First-principles data

formula, space group, functional, result
inverse perovskite Ti3InN, -, PET-OMat-S (machine-learned potential), mean atomic volume 14.9 Å³ per atom
Rh3Co2, I4/mmm, PBEsol+DMFT, largest long-lived d-shell local moment in the paramagnetic state 0.813 Bohr magnetons; largest instantaneous d-shell magnetic moment 1.691 Bohr magnetons; quasiparticle mass enhancement factor m*/mb 1.871
Na2SnGeCl6, R3, HISS, calculated lowest direct bandgap 5.200 eV; hole effective mass (harmonic mean over directions) 1.933 m₀; shear modulus (VRH average) 3.68 GPa; E_Hill 9.24 GPa; elastic stiffness coefficient c11 13.20 GPa; elastic stiffness coefficient c12 6.41 GPa
RuIr3, I4/mmm, LDA, mean atomic volume 13.7 Å³ per atom